How well do first-principles methods describe CdP2O6 (P212121)?

Density. Calculations give 3.83 g/cm³ with r²SCAN. In the lab it is 3.88 g/cm³ (orthorhombic, X-ray diffraction).